According to r2SCAN + SOC, monoclinic AuAgO₂ (P2₁/c, monoclinic) (remark: The undoped crystal's own electrons and holes change the coefficient by 10 μV/K or more up to 10¹⁹ per cm³ at 900 K, and the second set's often at heavier doping and lower temperature too. Those values, of which some even have their sign reversed, hang on the gap, and on giving electrons and holes the same relaxation time. r2SCAN usually makes a gap too narrow. HSE06 gives these bands a gap of 1.85 eV) has an intrinsic thermopower at 600 K of -237 μV/K and an intrinsic thermopower at 900 K of -192 μV/K. At the DFT (r2SCAN) level, tetragonal YbHCl (P4/nmm, tetragonal) (temp. 300 K) shows a third- to second-order force ratio F3/F2 in percent at classical thermal displacements of 19, a % of heat-carrying phonon scattering from 4ph processes of 8 and a percentage of lattice thermal conductivity from wave-like tunnelling of 2. At the r2SCAN+U and HSE06 level, Ca2MgFe(CO3)4 (P-1) shows an εs of 7.8. At the HSE06 + SOC level, 3R-tungsten diselenide (R3m, rhombohedral) shows an intrinsic σ/τ along the a axis at 900 K of 0.0025 ×10¹⁸ per Ω m s and a conductivity-to-relaxation-time ratio (undoped, c direction, 900 K) of 0.0017 ×10¹⁸ per Ω m s.